Calculated properties

## vacant O site in amorphous Ga₂O₃, 180-atom sample no. 4
r2SCAN + transition-state theory results
remark: a learned potential made the glass; not checked against measurements; corrected for the glass's own relaxation; a lower path may be missing
lg(D / cm² s⁻¹) at 100 °C for q = +2: -22.7
lg(D / cm² s⁻¹) at 200 °C for q = +2: -18.3
lg(D / cm² s⁻¹) at 300 °C for q = +2: -15.5
lg(D / cm² s⁻¹) at 400 °C for q = +2: -13.5

## single Cu adatom at a close-packed step of W(110)
transition-state theory on RPBE with r2SCAN+rVV10's prefactor results
remark: the same calculation in r2SCAN+rVV10 missed its lab check on barriers
Γ_hop per path on the terrace at 25 °C: 7.6e+07 s⁻¹
Γ_hop per path on the terrace at 100 °C: 5.3e+08 s⁻¹
Γ_hop per path on the terrace at 250 °C: 4.9e+09 s⁻¹
Γ_hop per path on the terrace at 400 °C: 1.7e+10 s⁻¹

## cyclic C(CH₂CH₃)CH₂CH₂CH₂CH adsorbed on the Ir(111) surface
rev-vdW-DF2 results
remark: this method missed its lab check
adsorption energy (negative values indicate binding): -1.49 eV
E_form using CH₄ gas and H₂ gas as references: 4.39 eV

## melt-quenched amorphous InGaZnO₄ (quench rate 270 K/ps), O atom (bonded to 1 In, 1 Ga and 2 Zn; 3.59 Å from the defect) at an O vacancy (charge +2; the missing O was bonded to 1 In and 2 Ga; nearest metals Ga at 2.1 Å, In at 2.2 Å, Ga at 2.4 Å, Zn at 3.0 Å and Ga at 3.0 Å)
LAK on r2SCAN geometries results
remark: such values missed their lab check; a learned potential made the glass; includes a lasting rearrangement of the glass
¹⁷O quadrupole coupling C_Q (eQV_zz/h): -2.75 MHz

## otherwise H-passivated Si(001)-2×1 surface, reaction CH3* + H* → CH4(g) (recombinative desorption) at neighbouring atoms of two dimers in one row (Ge-CH3 and Ge-H), 2.36 nm² cell
transition-state theory on RPBE//r2SCAN+rVV10 results
remark: r2SCAN+rVV10 missed its lab check on barriers; a state with two lone dangling bonds may have a lower, spin-polarized form
log10 k (s⁻¹) for barrier crossing from the initial state of the path, 400 °C: -3.7
log10 k (s⁻¹) for barrier crossing from the initial state of the path, 600 °C: 0.2
log10 k (s⁻¹) for barrier crossing from the initial state of the path, 800 °C: 2.6
log10 k (s⁻¹) for barrier crossing from the initial state of the path, 1000 °C: 4.3

## monoclinic HfO2 [P21/c], Co migration by the interstitial mechanism, path: the lowest for long-range travel within one plane, charge 0
r²SCAN results
remark: a rival form or path lies close; the supercell may bias an open shell's anisotropy; not checked against measurements
migration barrier at a hydrostatic volumetric strain of -1.5%: 2.301 eV
migration barrier at a hydrostatic volumetric strain of +1.5%: 1.988 eV
migration energy at -2% biaxial strain in the (001) plane: 2.397 eV
migration energy at +2% biaxial strain in the (001) plane: 1.918 eV
activation energy for migration with uniaxial stress along [100] giving -1% strain: 2.181 eV
activation energy for migration with uniaxial stress along [100] giving +1% strain: 2.091 eV

## Si–N scission of a water-solvated silicon nitride cluster (Si(NHSiH₃)₂(OH)-NHSiH₃) by HF in combination with the H₃O⁺ cation, 3 further explicit waters, etchant at 1 mol/L, its parts already together, an alternative to the lowest path found, associative path
ωB97M-V/SMD//B3LYP-D4 results
remark: this method missed its lab check; ωB97M-V's Si-N barriers are far below those from measured etch rates
overall free-energy barrier ΔG‡ (25 °C, largest climb from the reactants or any earlier minimum): 31.1 kJ/mol

## surface reaction BHOC(CH₃)(CHC(CH₃)(O))_ads → acac_ads + BH_ads on Rh(111), acac: acetylacetonate
harmonic transition-state theory on rev-vdW-DF2 results
remark: this method missed its lab check on barriers
log10 k_fwd (s⁻¹) at 200 °C: 0.7
log10 k_fwd (s⁻¹) at 300 °C: 3.0
log10 k_fwd (s⁻¹) at 400 °C: 4.6
base-10 logarithm of the per-site reverse rate constant in s⁻¹ at 300 °C and unit coverages: 7.9

## bare Cr₂O₃(01-12) surface, top Cr atom (originally bonded to 5 O) carrying 1 HCOO (the surface has 1 H on its O atoms), 1.32 nm² cell
r2SCAN+rVV10 results
Bader net atomic charge (NAC) of Cr: 1.86 e
total ligand charge from Bader analysis: -0.70 e
outward displacement of the Cr atom: 0.12 Å
shortest bond length between the Cr atom and the surface: 1.90 Å
number of unbroken bonds between the Cr atom and the surface: 5

## breakdown of Ru(CO)₂ already adsorbed on ruthenium (10-15) into Ru(CO)* and CO*
harmonic transition-state theory on r2SCAN+rVV10//rev-vdW-DF2 results
remark: the same calculation in rev-vdW-DF2 missed its lab check on barriers
log10 k_fwd (s⁻¹) at 200 °C: 12.1
log10 k_fwd (s⁻¹) at 300 °C: 12.2
log10 k_fwd (s⁻¹) at 400 °C: 12.2
base-10 logarithm of the per-site reverse rate constant in s⁻¹ at 300 °C and unit coverages: 10.3

## bare TiN(100) surface, (benzene)(1,3-cyclohexadiene)ruthenium adsorbed on a full inhibitor layer of butanethiol (bound by BuSH → C4H9S* + ½ H2; 5.6 per nm²), 1.78 nm² cell, gas at 10 Pa
transition-state theory on r2SCAN+rVV10 results
remark: not checked against measurements; its electronic state is in doubt; the reference layer relaxed to a lower form; with estimated vibrations
log10 of the equilibrium site occupancy (fraction of sites) by the intact molecule at 250 °C, neglecting reactions: -10.3

## free-standing Hf₀.₅Zr₀.₅O₂ slab (parent phase: non-polar orthorhombic Pbcn, orientation: (100), cation layers: 6), indexed on a 4.9 × 5.7 × 5.2 Å cell, Hf and Zr in alternate planes, with 1 H2O taken up on each face per 30 Å² cell
HSE06 on r2SCAN+rVV10 geometries results
remark: this method missed its lab check; sensitive to the arrangement of H; the k-mesh can miss a band edge
ionization energy (IE) from the bulk VBM to the mean vacuum level of the two faces: 7.91 eV

## bare Mo(110), reaction C5H5* + H* → CpH (ligand's removal by adsorbed hydrogen; following CpH → C5H5* + H*), 1.12 nm² cell
r2SCAN+rVV10 results
ZPVE correction to the activation barrier: -0.04 eV
zero-point vibrational energy (ZPVE) correction to the reaction energy for forming the separated products: 0.15 eV

## orthorhombic NiSi [Pnma, orthorhombic]
HSE06 results
remark: not checked against measurements
resistivity–mean free path product for transport along a, constant-λ approximation: 10.8 ×10⁻¹⁶ Ω m²
(ρ₀λ)_b, constant mean free path: 12.7 ×10⁻¹⁶ Ω m²
resistivity–mean free path product for transport along c, constant-λ approximation: 14.6 ×10⁻¹⁶ Ω m²
(ρ₀λ)_avg, average over transport directions, constant mean free path: 12.5 ×10⁻¹⁶ Ω m²

## elementary step SiHOH* + * → OH* + SiH* on Si-terminated Mo₃Si(110)
RPBE//rev-vdW-DF2 results
energy barrier for the surface reaction from the adsorbed initial state: 0.55 eV

## beta-Si₃N₄ (0001) with 6.0 OH and 6.0 NH groups per nm², reaction O-H* + Hf(NMe2)4 → O-Hf(NMe2)3* + HNMe2 (Hf(NMe2)4 = tetrakis(dimethylamido)hafnium) at a full inhibitor layer of (dimethylamino)trimethylsilane (bound by SiMe3(NMe2) + H* → SiC3H9* + C2H7N; 2.0 per nm²), 1.50 nm² cell, gas at 10 Pa
transition-state theory on r2SCAN+rVV10 results
remark: not checked against measurements; from a constrained structure, not a true saddle; the slab has a lower form; with estimated vibrations
k_B T² d ln k/dT for the reaction from the adsorbed state at 250 °C: 1.10 eV
log10(ν / s⁻¹) of the reaction out of the adsorbed state at 250 °C: 12.4
log10 of the surface reaction rate constant relative to the adsorbed state, k in s⁻¹, T = 250 °C: 1.7
log10(k_rev/s⁻¹) at 250 °C: 10.7
log10 of the reactive sticking probability at 250 °C: -13.1

## (0001) surface of fluorinated α-Al₂O₃, 15.3 F atoms/nm², reaction Al* + 3 F* + 3 HBr(g) → Al vacancy + AlBr3(g) + 3 HF(g) at a top Al atom (originally bonded to 3 O and 3 F), 1.37 nm² cell
r2SCAN+rVV10 results
remark: this method missed its lab check on which materials etch
overall reaction energy per atom removed: 5.52 eV

## α-quartz SiO₂, (B_Si–Hᵢ) defect complex, charge -1, spin 1/2, about C1 symmetry
HSE06 results
remark: this charge is never the stable one
integrated spin density summed over all B sites: 0.00 electrons
integrated spin density summed over all H sites: 0.82 electrons
integrated spin density summed over all O sites: 0.18 electrons
integrated spin density summed over all Si sites: 0.00 electrons

## gas-phase DEA reaction GeF₂ + e⁻ → GeF + F⁻
B2GP-PLYP-D3(BJ)//ωB97X-D3(BJ) results
remark: not checked against measurements
reaction threshold energy from thermochemistry at 0 K: 2.27 eV

## wurtzite AlN doped with O (6.25% of anion sites), charge-compensated by cation vacancies (2.08% of cation sites), (0001) film at -1% biaxial strain, Al47N45O3 cell
r2SCAN+rVV10 results
average Born effective charge of Al perpendicular to the c axis: 2.53 e
mean BEC of Al along c: 2.67 e
average Born effective charge of N perpendicular to the c axis: -2.51 e
mean BEC of N along c: -2.62 e
average Born effective charge of O perpendicular to the c axis: -1.98 e
mean BEC of O along c: -2.53 e

## gaseous MoF5(OH), name: pentafluoro(hydroxo)molybdenum
ωB97X-D3(BJ) results
net Hirshfeld charge on the Mo atom: 1.12 e
algebraically smallest Hirshfeld charge of an individual fluorine atom: -0.23 e
most positive F net atomic charge by Hirshfeld partitioning: -0.21 e
Hirshfeld partial charge of the OH fragment: -0.05 e

## Al [Fm-3m, cubic], Mn on one Al site paired with F displaced from the center of a second, vacant Al site, 108-site supercell, 3.32 Å apart, on lattice sites 2.82 Å apart, sharing 1 host neighbour, F beside 3 Al
PBEsol on rescaled r2SCAN geometries results
remark: the same calculation in r2SCAN missed its lab check on indium's pairs in Cu and Ag; takes r2SCAN's k-mesh correction, which is too large for this functional; may include binding to the vacancy beside F; may not be converged with the k-mesh
binding energy of the complex (positive if association is favoured): -0.139 eV

## Al₈Mo₃(100)-Al (C2/m), flat clean surface, cut with its top layer 0.37 Å above the next (Al) layer, termination variant 1, primitive surface cell, cell with β = 101°
PBEsol + Boltzmann transport results
remark: the same calculation in r2SCAN missed its lab check on pure metals
1 - p (0 for a specular surface): 0.118
direction-averaged (ρ − ρ_bulk)·d per surface of a thick film: 133.18 μΩ cm nm
Δρ·d per surface, thick-film limit, I ∥ [010]: 78.17 μΩ cm nm
Δρ·d per surface, thick-film limit, I ∥ [001]: 185.81 μΩ cm nm
degree of diffuse electron scattering 1 - p without relaxation (0 when purely specular): 0.115
excess resistivity × film thickness per surface, thick-film limit, assuming completely diffuse surface scattering: 1129.89 μΩ cm nm

## H interstitial in amorphous In-Ga-O (In:Ga = 1:2), charge -1, as a hydroxyl whose O is bonded to In at 2.17 Å, In at 2.23 Å, with the next O 1.75 Å from H
r²SCAN results
remark: a learned potential made the glass; this method's wavenumbers just missed their lab check
calculated harmonic O-H stretch frequency: 3239 cm^-1
O–H distance: 0.991 Å
H Bader charge: 0.62 e

## the gas-phase reaction WF6 + cyclo[NHSiH2NHSiH2] → W(cyclo[NSiH2NHSiH2])F5 + HF, second reactant: a molecular model of a silazane ring of two Si; surface modeled: silicon nitride
PW6B95-D3(BJ)//ωB97X-D3(BJ) results
remark: not checked against measurements; a structure keeps a stray imaginary mode
heat of reaction ΔH at 298 K: 11.6 kJ/mol

## Al₇BN₈ [Cm, monoclinic], Ru_B, an ordered alloy
r2SCAN with HSE06 band edges results
remark: such peaks were too low in GaN
PL band maximum ħω_max for radiative capture of a CBM electron in charge state +1: 1.93 eV

## a-Si₂N₂O (NH₂: 1.7 nm⁻², OH: 3.4 nm⁻², NH: 3.4 nm⁻²), tetrakis(dimethylamido)hafnium adsorbed, 1.18 nm² cell, gas at 10 Pa
transition-state theory on optB88-vdW//r2SCAN+rVV10 results
remark: not checked against measurements; crowded by its periodic images; one patch of a glass that a learned potential made; the adsorbed molecule has a nearly broken bond; the slab has a lower form
log10 of the equilibrium site occupancy (fraction of sites) by the intact molecule at 250 °C, neglecting reactions: -7.7

## peroxide defect (q = +2) formed by hole self-trapping in amorphous Ga-Zn oxide with Ga:Zn = 2:1, on atoms within a few Å of an O site at the top of the valence band, originally bonded to Ga at 1.82 Å, Zn at 1.90 Å, Zn at 1.94 Å
HSE06 (relaxed in HSE06) results
remark: a learned potential made the glass; not checked against measurements, and a related check on crystals missed; one site in one model; a lower form of another sort isn't counted
defect correlation energy U_eff: -1.22 eV

## amorphous AlN, reaction Al-N + H2 → Al-H + H-N of one molecule with one Al-N bond, at one 1.9 Å bond picked as typical, with the attacked Al bonded to 4 N, and the leaving N to 4 Al at angles of 112°, 116° and 121° to the bond
transition-state theory on r2SCAN+rVV10 results
remark: not checked against measurements; a learned potential made the glass; may be several orders of magnitude too high; the search is unsure in glasses with a metal; the attacked bond doesn't fully break; no tunnelling or back reaction
lg k at 25 °C (rate constant k in s⁻¹, reactant molecule already beside the bond): -6.2
lg r at 25 °C (reaction frequency r per bond in s⁻¹, gas uptake equilibrated at 1 bar): -34.4

## 4H-SiC [P63mc], As on Si's site next to interstitial H, in its lowest form at each charge
r²SCAN results
remark: the pair may not be bound; not checked against measurements
relaxation volume for q = +2, E_F at the VBM: 4.6 Å^3
relaxation volume in charge state +2 with the Fermi level at the conduction band minimum: 5.3 Å^3
gradient of formation energy against tensile biaxial strain, (001) plane, charge +2, p-type limit (E_F at VBM): -179 meV/%
lowest slope of formation energy vs. tensile strain among defect orientations, uniaxial stress along [100], charge +2, Fermi level at the valence band maximum: -108 meV/%
maximum strain derivative of the defect formation energy over orientations, uniaxial tension along [100], charge state +2, Fermi level at the VBM: -49 meV/%

## substitutional N at the O site in a-InGaZnO with In:Ga:Zn = 3:1:2, charge 0, with N bonded to Zn at 1.93 Å, Zn at 2.10 Å, In at 2.22 Å, In at 2.47 Å
r²SCAN results
remark: a learned potential made the glass
AIM charge q(N) of that atom: -1.16 e

## reaction SiC* → C* + Si* on Si-terminated PtSi(011) (axes b < a < c)
RPBE//rev-vdW-DF2 results
remark: not checked against measurements
energy change of the surface reaction, each species adsorbed on its own: 0.63 eV